Sb₃GaSe₂Te₄, sheet by PBE → cell parameter a 4.237 Å, b lattice parameter 7.126 Å, nearest-neighbor distance averaged over all atoms 2.767 Å, vertical distance between the top and bottom atoms 7.645 Å
ordered Cd₀.₅Zn₀.₅SnO₂ (P4mm), under an applied pressure of 2 GPa by r2SCAN+rVV10 → cell parameter a 3.882 Å, c 7.612 Å, calculated density 6.938 g cm⁻³, nearest-neighbor distance averaged over all atoms 2.124 Å, average nearest-neighbor distance at the 4-coordinate Cd site 2.208 Å
La4Ni13C4 (Cmmm) by PBE → cell parameter a 11.99 Å, b lattice parameter 12.13 Å, c 3.978 Å
TiFeO₄ (C222), -1.5% uniaxial deformation along [110] by PBEsol → cell parameter a 5.246 Å, b lattice parameter 9.560 Å, c 5.139 Å, calculated density 4.322 g cm⁻³, nearest-neighbor distance averaged over all atoms 1.883 Å, shortest Ti–neighbor distance in the first coordination shell 1.904 Å
RbCaNi₄As₄ (P4/mmm) by PBE → cell parameter a 4.031 Å, c 11.85 Å
ordered W₀.₅Mo₀.₅Se₀.₅TeS₀.₅ (P3m1), biaxial ε_∥ = +1%, (0001) plane by rev-vdW-DF2 → cell parameter a 3.417 Å, c 13.26 Å, calculated density 8.005 g cm⁻³, nearest-neighbor distance averaged over all atoms 2.580 Å, shortest Se–neighbor distance in the first coordination shell 2.559 Å, largest Se–ligand distance in the first coordination shell 2.559 Å
periclase (MgO), +2% uniaxial deformation along [111] by PBEsol → cell parameter a 4.230 Å, calculated density 3.537 g cm⁻³, nearest-neighbor distance averaged over all atoms 2.115 Å, shortest Mg–neighbor distance in the first coordination shell 2.115 Å, largest Mg–ligand distance in the first coordination shell 2.115 Å, mean transverse strain ε_trans -0.274 %; vs experiment: unstrained MgO (face-centred cubic, Fm-3m): a = 4.213 Å; unstrained MgO (magnesia, Fm-3m): density = 3.58 g/cm³
Sr6Ru2ZnO12 (C2/m), +0.75% biaxial strain in the (001) plane by PBE → cell parameter a 16.80 Å, b lattice parameter 5.594 Å, c 6.950 Å, calculated density 5.472 g cm⁻³, nearest-neighbor distance averaged over all atoms 2.119 Å, shortest Zn–neighbor distance in the first coordination shell 2.091 Å
TiSi₅C₆ (P3m1) by PBEsol → cell parameter a 3.108 Å, c 15.43 Å, calculated density 3.351 g cm⁻³, nearest-neighbor distance averaged over all atoms 1.899 Å
Gd₆Pt₁₃Ga₄ (Im-3m) by PBE+U → cell parameter a 9.613 Å
ordered Sn₀.₅Ge₀.₂Si₀.₃ (R3m) by PBE → cell parameter a 4.322 Å, c 53.40 Å, calculated density 4.745 g cm⁻³, nearest-neighbor distance averaged over all atoms 2.558 Å, shortest Sn–neighbor distance in the first coordination shell 2.641 Å, largest Sn–ligand distance in the first coordination shell 2.880 Å
ordered Ba₀.₅Sr₀.₅TiO₃ (Pm), +1.5% uniaxial deformation along [100] by PBE → cell parameter a 4.095 Å, b lattice parameter 3.955 Å, c 7.982 Å, calculated density 5.352 g cm⁻³, nearest-neighbor distance averaged over all atoms 2.060 Å, shortest Ti–neighbor distance in the first coordination shell 1.846 Å
Cd2ZnS2Se (I-4m2) by PBEsol → cell parameter a 4.051 Å, c 17.44 Å, calculated density 5.028 g cm⁻³, nearest-neighbor distance averaged over all atoms 2.456 Å, shortest Zn–neighbor distance in the first coordination shell 2.361 Å, largest Zn–ligand distance in the first coordination shell 2.361 Å
ordered Hf₀.₂₅Ti₀.₇₅Si (Pmma) by LDA → cell parameter a 3.644 Å, b lattice parameter 7.581 Å, c 8.415 Å, calculated density 6.207 g cm⁻³, nearest-neighbor distance averaged over all atoms 2.610 Å
rhombohedral Sb, biaxial ε_∥ = +2.4%, (0001) plane by PBE → cell parameter a 4.482 Å, c 11.21 Å, calculated density 6.222 g cm⁻³, nearest-neighbor distance averaged over all atoms 2.985 Å, shortest Sb–neighbor distance in the first coordination shell 2.985 Å, largest Sb–ligand distance in the first coordination shell 2.985 Å; vs experiment: unstrained Sb (R-3m): density = 6.62 g/cm³ (as-cast); unstrained Sb (rhombohedral, R-3m): a = 4.308 Å (hexagonal axes)
Pt3Cu (Pmmm), at 5 GPa by PBE → cell parameter a 2.748 Å, b lattice parameter 3.879 Å, c 5.453 Å, calculated density 18.54 g cm⁻³, nearest-neighbor distance averaged over all atoms 2.691 Å, shortest Cu–neighbor distance in the first coordination shell 2.723 Å
Cr3Ge (Pm-3m), -0.75% biaxial strain in the (111) plane by PBEsol → cell parameter a 3.609 Å, calculated density 8.080 g cm⁻³, nearest-neighbor distance averaged over all atoms 2.538 Å, shortest Cr–neighbor distance in the first coordination shell 2.538 Å, largest Cr–ligand distance in the first coordination shell 2.565 Å, out-of-plane strain normal to (111) 0.855 %; vs experiment: unstrained Cr3Ge (cubic, Pm-3n): density = 7.28 g/cm³
GeSiN₂O (Cc), biaxial ε_∥ = +1.5%, (001) plane by PBE → cell parameter a 9.349 Å, b lattice parameter 5.770 Å, c 5.012 Å, calculated density 3.556 g cm⁻³, nearest-neighbor distance averaged over all atoms 1.713 Å, shortest O–neighbor distance in the first coordination shell 1.643 Å
ZrTaSi2 (Pmm2), at 2.5 GPa by r2SCAN → cell parameter a 4.708 Å, b lattice parameter 7.558 Å, c 7.415 Å, calculated density 8.266 g cm⁻³, nearest-neighbor distance averaged over all atoms 2.613 Å, mean radius of the first coordination shell around the zirconium site 2.915 Å
ordered Hf₀.₅Zr₀.₅S₂ (P-3m1) by r2SCAN+D3(BJ) → cell parameter a 3.645 Å, c 23.41 Å, calculated density 4.909 g cm⁻³, nearest-neighbor distance averaged over all atoms 2.548 Å
spinel NiCo₂S₄ by PBEsol → cell parameter a 9.196 Å, calculated density 5.207 g cm⁻³, nearest-neighbor distance averaged over all atoms 2.159 Å; vs experiment: a = 9.392 Å (spinel)
IrSn₂ (Fm-3m) by PBEsol → cell parameter a 6.337 Å, calculated density 11.21 g cm⁻³, nearest-neighbor distance averaged over all atoms 2.744 Å, shortest Ir–neighbor distance in the first coordination shell 2.744 Å, largest Ir–ligand distance in the first coordination shell 2.744 Å; vs experiment: a = 6.34 Å (fluorite, 298 K)
HfMo₂Si₆ (C222) by r2SCAN → cell parameter a 4.804 Å, b lattice parameter 8.156 Å, c 6.514 Å, calculated density 7.012 g cm⁻³, nearest-neighbor distance averaged over all atoms 2.550 Å
Ta₂NbSi₆ (C222), biaxial ε_∥ = -1%, (001) plane by r2SCAN → cell parameter a 4.738 Å, b lattice parameter 8.206 Å, c 6.585 Å, calculated density 8.085 g cm⁻³, nearest-neighbor distance averaged over all atoms 2.568 Å, shortest Si–neighbor distance in the first coordination shell 2.552 Å